| formula | space group | system | method | ionization potential [eV] |
|---|---|---|---|---|
| rock-salt CaSe | Fm-3m | (110) surface, 10.4 Å film | LDA | 4.32 |